r2SCAN predicts that RbAsCl<sub>4</sub> [C2] has a volume of 32.8 Å³ per atom.
LDA gives Fe<sub>2</sub>AlSi [P4/mmm] ((100) plane strained biaxially by -3.6%) a volume of 10.1 Å³ per atom.
PET-OMat-S (machine-learned potential) gives Ag<sub>3</sub>Co [I4/mmm] (remark: not the ground state) a volume of 16.3 Å³ per atom.
HSE06 predicts that Ra<sub>2</sub>SrCaBr<sub>8</sub> [C2/m] has a volume of 36.6 Å³ per atom.